At the r2SCAN+rVV10 level, the band of the rock of CH3 bonded to Si (mixed with the bend of OH bonded to two Al; the highest in wavenumber of 3 such; 2 modes per cell) at the reacting site before the step O-SiMe3* + Al2Me6 → O-Al2Me5* + SiMe4 (earlier: SiMe3(NMe2) binds at O-H and loses NMe2 as HNMe2) on OH-terminated α-Al2O3(0001) with 15.3 bridging OH nm⁻² (1.4 nm² cell) (remark: such values missed their lab check in r2SCAN+rVV10) shows an intensity-weighted band center in the harmonic approximation of 842 cm⁻¹ and a harmonic frequency ω of the deuterated analog (D for H) of 718 cm⁻¹.

According to DFT (r2SCAN), an Al–vacancy defect pair (Al_{Y}–V_{O}) in C-type yttrium(III) oxide (charge -2, C1 symmetry, local vibrational mode: the highest of 2, mainly a stretch of O-Al) (remark: its lab check passed, but had no case like this; may lie within the host's longitudinal optical band) has a harmonic wavenumber of 652 cm⁻¹ and a harmonic LVM frequency with one ¹⁶O located 1.83 Å from the defect Al replaced by ¹⁸O of 645 cm⁻¹.